DFT results

BeHg2Zn2Te5(11-20) surface in R3m, 6.6 Å film by DFT (PBE) -> surface energy per unit area 0.15 J m⁻²
rock-salt BaS(110) surface in Fm-3m, 15.7 Å film by MACE-MPA-0 (machine-learned potential) -> surface energy per unit area 0.66 J m⁻²